First-principles data

When the Ag(Si) defect in silicon (charge -1, spin 1, about C3v symmetry, nucleus: Si with 4 Si at 2.35 to 2.36 Å, 3.85 Å from the atom with the most spin, mean of 6 alike) is calculated with HSE06 (remark: the ground state is unsure; the isotropic part lacks core polarization), the isotropic ²⁹Si hyperfine coupling a is -5.54 MHz and the axial ²⁹Si hyperfine coupling b (A∥ = a + 2b) is -1.75 MHz. We ran HSE06 on As on Si's site next to a vacancy of Si in 4H-SiC [P63mc] (4H polytype, charge -2, spin 1/2, on the quasi-cubic site of Si and the quasi-cubic site of Si, about C1 symmetry, nucleus: Si with 4 C at 1.84 to 1.90 Å, 1.84 Å from the atom with the most spin) (remark: the isotropic part lacks core polarization) and found that its isotropic ²⁹Si hyperfine coupling a is 31.4 MHz and its axial ²⁹Si hyperfine coupling b (A∥ = a + 2b) is 1.08 MHz. We ran PBEsol on HSE06 geometries on the P(N) defect in β-silicon nitride [P63/m, No. 176] (charge -1, spin 1/2, on the N site with 3 Si at a mean 1.74 Å, about C1 symmetry, nucleus: Si with 4 N at 1.70 to 1.74 Å, 3.19 Å from the atom with the most spin) (remark: this charge is never the stable one; the isotropic part lacks core polarization) and found that its isotropic ²⁹Si hyperfine coupling a is -126 MHz and its axial ²⁹Si hyperfine coupling b (A∥ = a + 2b) is -6.46 MHz.